Calculated properties

Q: What does DFT-r2SCAN give for a CeNiZn(10-11) slab (P-62m, no. 189)?
A: The γ_surf is 1.26 J m-2.

Task: estimate the RPBE result for a (001) slab of wilkmanite (Ni3Se4) (without spin polarization).
Answer: γ_surf 0.09 J m-2